First-principles data

When the (013) facet of CdSiAsP in I212121, no. 24 is calculated with r2SCAN, the surface energy γ is 0.76 J m⁻².
When the (111) surface of Zr6Cu7Zn16 in Fm-3m is calculated with r2SCAN (remark: on the ZrZn side of (111), next to Zr), the dissociation barrier of adsorbed NH3 (r2SCAN) is 0.68 eV, the r2SCAN TS energy for NH3 dissociation relative to the gas-phase molecule and clean surface is -0.564 eV and the r²SCAN co-adsorption energy of adjacent NH3 fragments is -2.28 eV.